DFT results

r2SCAN run on tetragonal Sn3Ga4MgSr2 (P-4m2, #115) finished: bare Drude plasma energy = 4.58 eV, lowest principal unscreened plasma frequency = 1.78 eV, lowest plasmon energy = 12.26 eV, plasmonic FOM (−Re ε/Im ε) at 633 nm = 0.15, αs (opaque sample) = 37 %, T_lum (film thickness 10 nm) = 19 %
r2SCAN run on rhombohedral GaRh2Sr (R-3m, #166) finished: bare plasma frequency ωpl = 3.05 eV, √⟨v_F²⟩ = 3.60 ×10⁵ m/s, λ × ρ0 = 20.7 ×10⁻¹⁶ Ω m², lowest free-carrier plasma energy = 3.02 eV, maximum plasma energy ħω_p = 3.12 eV, product of bulk resistivity and mean free path (ρ0λ) along the optimal axis = 19.3 ×10⁻¹⁶ Ω m²
r2SCAN run on orthorhombic Ga4ScY (Immm, #71) finished: interband contribution to ε2 at 3 eV = 15, interband contribution to ε2 at 5 eV = 9.7
r²SCAN+rVV10 shifted to the HSE06 gap run on rhombohedral LuCsSe2 (R-3m, #166) finished: index of refraction at 589 nm for light polarized perpendicular to the c-axis = 2.47, refractive index for 589 nm light polarised parallel to the c-axis = 2.39